Computed values

[r²SCAN] η2-CuAl: net magnetic moment μ = 0.00 μ_B/atom
[GGA-PBE] TlCr5Te8 (space group C2/m): ρ = 6.57 g/cm^3, energy above the lowest-energy combination of other phases = 3 meV/atom, cohesive energy (E_coh) = 3.21 eV/atom, density of states at the Fermi level = 0.20 per eV per atom
[diffusion Monte Carlo on cohesion (with LDA's fixed nodes, against r2SCAN)] α-TeO2 (space group P4_12_12): ΔE_coh (DMC − DFT) = -0.20 eV/atom
[r²SCAN] Sr3MgTa2O9 (space group P-3m1): mean atomic volume = 12.8 Å³ per atom